r2SCAN+rVV10 gives a C atom (bonded to 3 F and C; C-F 1.33 to 1.39 Å, C-C 1.50 Å) of intact adsorbed hexafluoroacetylacetone (enol) on bare W(110) (coverage 0.88 per nm²) a height above the adsorbate-free surface's top heavy atom of 3.0 Å.

r2SCAN+rVV10 predicts that an O atom (bonded to C, and to Hf of the surface; O-C 1.17 Å, O-surface Hf 2.52 Å; one of 2 alike) of intact adsorbed Mo(CO)6 on (1̄11)-oriented monoclinic HfO₂ after surface hydroxylation (2.3 × 10¹⁴ terminal and 2.3 × 10¹⁴ bridging OH groups/cm²) (adsorbate coverage of 0.76 per nm²) (remark: a bond of the surface opens) has a height above the adsorbate-free surface's top heavy atom of 0.7 Å.

r2SCAN+rVV10 gives an F atom (in C4F5; bonded to C; F-C 1.33 Å) of reacted octafluorocyclobutane (split into F (on Ti), C4F5 (on Ti) and 2 × F (on Si and Ti)) on clean C54-TiSi₂(001) slab (adsorbate coverage of 0.64 per nm²) (remark: the thin slab distorts; the surface is metastable, as it has a lower form; other products may be lower) a height above the adsorbate-free surface's top heavy atom of 3.0 Å.

r2SCAN+rVV10 predicts that a Cl atom (bonded to Si, and to Si of the surface; Cl-Si 2.20 Å, Cl-surface Si 2.26 Å; one of 2 alike) of intact adsorbed SiCl4 on pristine β-Si₃N₄(0001) (adsorbate coverage of 0.67 per nm²) (remark: the surface is metastable, as it has a lower form; at best metastable, as a reacted form is lower) has a height above the adsorbate-free surface's top heavy atom of 1.5 Å.

r2SCAN+rVV10 gives a Cl atom (bonded to Ti; Cl-Ti 2.22 Å) of intact adsorbed TiCl4 on (111)-oriented CoSi₂ with a bare surface ending in the atomic planes Si, Co, Si (adsorbate coverage of 0.91 per nm²) (remark: at best metastable, as a reacted form is lower) a height above the adsorbate-free surface's top heavy atom of 3.1 Å.

r2SCAN+rVV10 gives an O atom (bonded to C; O-C 1.19 Å) of intact adsorbed dicobalt hexacarbonyl tert-butylacetylene on adsorbate-free Rh(111) (adsorbate coverage of 1.01 per nm²) (remark: at best metastable, as a reacted form is lower) a height above the adsorbate-free surface's top heavy atom of 2.4 Å.

r2SCAN+rVV10 predicts that a Xe atom (no bond to the surface) of reacted XeF2 (split into Xe (with no bond to the surface), CH3F (with CH3 from the slab, with no bond to the surface) and F (on Si)) on a-SiO₂ with CH₃ bonded to surface Si at 4.1 groups/nm² (adsorbate coverage of 0.69 per nm²) (remark: one small patch, and a learned potential made the glass; other products may be lower) has a height above the adsorbate-free surface's top heavy atom of -1.2 Å.

r2SCAN+rVV10 predicts that a Cl atom (bonded to Si; Cl-Si 2.08 Å; one of 4 alike) of intact adsorbed Si2Cl6 on bare Si(100), with buckled dimers (p(2×2)) (coverage 0.85 per nm²) (remark: at best metastable, as a reacted form is lower) has a height above the adsorbate-free surface's top heavy atom of 2.5 Å.

r2SCAN+rVV10 gives an F atom (bonded to Ta; F-Ta 1.87 Å) of intact adsorbed TaF5 on bare Ru(0001) (coverage 0.99 per nm²) a height above the adsorbate-free surface's top heavy atom of 3.1 Å.

r2SCAN+rVV10 predicts that a Cl atom (in Cl3W; bonded to W, and to 2 Mo of the surface; Cl-W 2.68 Å, Cl-surface Mo 2.60 to 2.68 Å) of the adsorbed product of the step WCl4* → WCl3* + Cl* (earlier: WCl5 dissociates at its bond to Cl) on adsorbate-free Mo(110) (adsorbate coverage of 0.89 per nm²) (remark: the product may have lower forms) has a height above the adsorbate-free surface's top heavy atom of 2.3 Å.

r2SCAN+rVV10 gives a Cl atom (bonded to Hf; Cl-Hf 2.35 Å) of intact adsorbed HfCl4 on Al₂O₃ (amorphous, bare surface) (adsorbate coverage of 0.90 per nm²) (remark: one small patch, and a learned potential made the glass; at best metastable, as a reacted form is lower) a height above the adsorbate-free surface's top heavy atom of 3.9 Å.

r2SCAN+rVV10 gives an O atom (in C3NiO3; bonded to C; O-C 1.14 Å) of reacted Ni(CO)4 (split into C3NiO3 (on Al and Ni) and CO (on Ni)) on NiAl(110) (clean surface) (adsorbate coverage of 1.08 per nm²) (remark: other products may be lower) a height above the adsorbate-free surface's top heavy atom of 4.4 Å.

r2SCAN+rVV10 predicts that an O atom (in C4O4W; bonded to C, and to Ru of the surface; O-C 1.19 Å, O-surface Ru 2.29 Å) of reacted W(CO)6 (split into C4O4W (on Al and Ru) and 2 × CO (on Ru)) on RuAl(110) (clean surface) (adsorbate coverage of 1.00 per nm²) (remark: other products may be lower) has a height above the adsorbate-free surface's top heavy atom of 2.3 Å.

r2SCAN+rVV10 predicts that an F atom (in F5Mo; bonded to Mo; F-Mo 1.81 Å; one of 2 alike) of reacted MoF6 (split into F5Mo (on O and Ti) and F (on Ti)) on pristine anatase TiO₂(101) (adsorbate coverage of 0.86 per nm²) (remark: other products may be lower) has a height above the adsorbate-free surface's top heavy atom of 2.7 Å.

r2SCAN+rVV10 gives a Cl atom (in Cl5Si2; bonded to Si; Cl-Si 2.07 Å) of reacted Si2Cl6 (split into Cl5Si2 (on Cu) and Cl (on Cu)) on adsorbate-free Cu(111) (adsorbate coverage of 1.14 per nm²) (remark: other products may be lower) a height above the adsorbate-free surface's top heavy atom of 2.8 Å.

r2SCAN+rVV10 gives an F atom (bonded to Ge of the surface; F-surface Ge 1.77 Å) of reacted XeF2 (split into Xe (with no bond to the surface) and 2 × F (on Ge)) on clean (100) surface of germanium with p(2×2) ordering of buckled dimers (adsorbate coverage of 0.78 per nm²) (remark: other products may be lower) a height above the adsorbate-free surface's top heavy atom of 1.2 Å.

r2SCAN+rVV10 predicts that an F atom (in C5HF6O2; bonded to C; F-C 1.35 Å; one of 3 alike) of reacted hexafluoroacetylacetone (enol) (split into C5HF6O2 (on Ga and O) and H (on O)) on pristine β-Ga₂O₃(010) (adsorbate coverage of 0.73 per nm²) (remark: the surface is metastable, as it has a lower form; other products may be lower) has a height above the adsorbate-free surface's top heavy atom of 2.4 Å.

r2SCAN+rVV10 gives a Cl atom (in Cl3MoO; bonded to Mo, and to Ir of the surface; Cl-Mo 2.51 Å, Cl-surface Ir 2.40 Å) of reacted MoOCl4 (split into Cl3MoO (on Ir) and Cl (on Ir)) on adsorbate-free Ir(111) (adsorbate coverage of 0.98 per nm²) (remark: other products may be lower) a height above the adsorbate-free surface's top heavy atom of 2.4 Å.